rhombohedral SnHgSTe (R3m, #160) / DFT-PBE / crystallographic density D_x 7.431 g/cm3 / mean distance to the closest neighbouring atom 2.934 Å / lattice constant a 4.255 Å / lattice parameter c 20.48 Å / mean distance between the mercury site and the 6 closest atoms 2.999 Å
cubic BiAlFe₆N₂ (Fm3̄m, #225) / DFT-PBE / crystallographic density D_x 8.387 g/cm3 / mean distance to the closest neighbouring atom 2.111 Å / lattice constant a 7.799 Å / mean distance between the bismuth site and the 8 closest atoms 2.757 Å
hexagonal ordered Ga₀.₅In₀.₅N (P6̄m2, #187) / DFT-PBEsol / crystallographic density D_x 6.733 g/cm3 / mean distance to the closest neighbouring atom 2.058 Å / lattice constant a 3.564 Å / lattice parameter c 4.764 Å / mean distance between the indium site and the 3 closest atoms 2.058 Å
orthorhombic AuPt₃ (Cmmm, #65) / DFT-PBEsol / crystallographic density D_x 21.02 g/cm3 / mean distance to the closest neighbouring atom 2.789 Å / lattice constant a 5.587 Å / unit-cell parameter b 7.932 Å / lattice parameter c 2.789 Å / mean distance between the gold site and the 12 closest atoms 2.796 Å